Computed values

Calculations on the (100) surface of YZnGa3 (space group I4mm) (8.3 Å film) with HSE06 yield a density of states N(E) averaged over approximately E_F ± 0.2 eV of 0.239 states/eV per atom.

Calculations on tetragonal Mo2NbTa3(110) (space group No. 123) (6.8 Å slab) with SG4 (remark: doubtful) yield a density of states N(E) averaged over approximately E_F ± 0.2 eV of 1.058 states/eV per atom.

With r2SCAN+D3(BJ), we obtain for VSn2Se6 (space group R-3) (remark: not the ground state; doubtful) a density of states N(E) averaged over approximately E_F ± 0.2 eV of 0.434 states/eV per atom.

With PBEsol, we obtain for a (100)-cut slab of Sc2SnZn2 (around 10 Å in thickness, indices relative to the ordered structure's axes, outermost Sc exchanged for Hf) a density of states N(E) averaged over approximately E_F ± 0.2 eV of 0.787 states/eV per atom.

With HSE06, we obtain for the (010) surface of Ta3Al (space group Cmcm) (4.7 Å film) a density of states N(E) averaged over approximately E_F ± 0.2 eV of 0.680 states/eV per atom.

Calculations on monoclinic Al3Si2Y2 (space group No. 12) with OFR2 yield a density of states N(E) averaged over approximately E_F ± 0.2 eV of 0.293 states/eV per atom.

Calculations on the (11-20) surface of Mg4IrPtSi2 (space group P-6m2) (6.3 Å film) with r²SCAN yield a density of states N(E) averaged over approximately E_F ± 0.2 eV of 0.405 states/eV per atom.

Calculations on tetragonal AgGaPd2(110) (space group No. 123) (8.2 Å slab) with r²SCAN (remark: doubtful) yield a density of states N(E) averaged over approximately E_F ± 0.2 eV of 0.294 states/eV per atom.

Calculations on monoclinic CoNi2Ru3(010) (space group No. 8) (3.9 Å slab) with PBEsol yield a density of states N(E) averaged over approximately E_F ± 0.2 eV of 1.436 states/eV per atom, a spin polarisation in the vicinity of the Fermi level of -6.06 % and a largest local spin magnetic moment μ_spin of 1.800 μ_B.

Calculations on a (10-10)-cut slab of Al3Ca3IrSi2 (around 12 Å in thickness, indices relative to the ordered structure's axes, outermost Ca exchanged for Sr) with v2-sregTM yield a density of states N(E) averaged over approximately E_F ± 0.2 eV of 0.597 states/eV per atom.

Calculations on orthorhombic GeRh5Sc6(001) (space group No. 71) (20.5 Å slab) with r2SCAN+rVV10 yield a density of states N(E) averaged over approximately E_F ± 0.2 eV of 0.542 states/eV per atom.

Calculations on hexagonal LaPbPd(10-10) (space group No. 189) (6.7 Å slab) with r²SCAN yield a density of states N(E) averaged over approximately E_F ± 0.2 eV of 0.749 states/eV per atom.

With r²SCAN, we obtain for FePd3Cu (space group Cmcm) a density of states N(E) averaged over approximately E_F ± 0.2 eV of 0.453 states/eV per atom, a spin polarisation in the vicinity of the Fermi level of -41.76 % and a largest local spin magnetic moment μ_spin of 3.516 μ_B.

With r2SCAN-L, we obtain for Nb4VIr5 (space group P4/mmm) a density of states N(E) averaged over approximately E_F ± 0.2 eV of 0.912 states/eV per atom.

With HSE06, we obtain for monoclinic Co7IrNi2(110) (space group No. 12) (9.8 Å slab) a density of states N(E) averaged over approximately E_F ± 0.2 eV of 0.204 states/eV per atom, a spin polarisation in the vicinity of the Fermi level of 0.90 % and a largest local spin magnetic moment μ_spin of 2.384 μ_B.

Calculations on rhombohedral C4Ta3Ti(11-20) (space group No. 166) (7.8 Å slab) with optPBE-vdW yield a density of states N(E) averaged over approximately E_F ± 0.2 eV of 0.374 states/eV per atom.